Computed values

[DFT-r2SCAN] C in Fd-3m, in shear on (001) along [100], other stresses relaxed: C–C distance for the most elongated C–C neighbor pair under 0% shear strain = 1.541 Å, C–C distance for the most elongated C–C neighbor pair under 1.4% shear strain = 1.548 Å, C–C distance for the most elongated C–C neighbor pair under 3.5% shear strain = 1.558 Å, C–C distance for the most elongated C–C neighbor pair under 7% shear strain = 1.578 Å, C–C distance for the most elongated C–C neighbor pair under 10.5% shear strain = 1.599 Å, C–C distance for the most elongated C–C neighbor pair under 14% shear strain = 1.622 Å